DFT results

Within r2SCAN, an O atom (bonded to 1 In, 1 Ga and 1 Zn; 2.60 Å from the defect) at an O vacancy holding two H (charge 0; as two H on metals; the missing O was bonded to 2 In and 1 Ga; nearest metals Ga at 1.7 Å, In at 2.0 Å, In at 2.4 Å, Ga at 3.3 Å and Zn at 3.8 Å) in amorphous InGaZnO4 with a low mass density of 4.75 g cm⁻³ (remark: not checked against measurements; a learned potential made the glass; with the core hole its sign may differ) is found to have an initial-state chemical shift of the O 1s binding energy from its mean in the defect-free film of -0.54 eV and an initial-state O 1s core-level binding energy shift relative to the same atom in the defect-free structure of -0.27 eV. An O atom (bonded to 2 In and 1 Zn; to 2 In and 2 Zn without the defect; 3.08 Å from the defect) at an O vacancy (charge +2; the missing O was bonded to 2 In and 1 Ga; nearest metals In at 2.2 Å, In at 2.5 Å, Ga at 3.0 Å, Ga at 3.1 Å and In at 3.3 Å) in a-InGaZnO (In:Ga:Zn = 3:1:2) was studied in r2SCAN (remark: not checked against measurements; a learned potential made the glass; includes a lasting rearrangement of the glass; without the cell's charged background, about 0.2 eV higher per unit of positive charge; with the core hole its sign may differ), where its initial-state chemical shift of the O 1s binding energy from its mean in the defect-free film equals -0.15 eV and its initial-state O 1s core-level binding energy shift relative to the same atom in the defect-free structure equals 0.07 eV.